With r2SCAN with half a core hole, we obtain for an O atom (neighbours Ga at 1.82 Å (which has 3 O), Zn at 1.97 Å (4 O), In at 2.26 Å (6 O); 1.74 Å from the defect) at an O vacancy (charge 0; the missing O was bonded to 1 In, 1 Ga and 1 Zn; nearest metals Ga at 1.4 Å, Zn at 2.0 Å, In at 2.0 Å, In at 3.3 Å and Zn at 3.4 Å) in amorphous phase of In-Ga-Zn-O with 2:3:1 cation stoichiometry (broadened by 1 eV, energy scale aligned to the experimental peak of ZnO) (remark: such values missed their lab check; a learned potential made the glass) a peak energy of the O K-edge absorption (5th of 5 peaks) of 546.7 eV.

Calculations on an O atom (neighbours Ga at 2.03 Å (which has 5 O), In at 2.11 Å (6 O), In at 2.16 Å (6 O)) in amorphous phase of In-Ga-Zn-O with 10:1:1 cation stoichiometry (defect-free, quenched sample 6, rearranged to a lower-energy structure, broadened by 1 eV, energy axis aligned to the experimental ZnO peak) with r2SCAN with half a core hole (remark: such values missed their lab check; a learned potential made the glass) yield a peak energy of the O K-edge absorption (5th of 5 peaks) of 546.2 eV.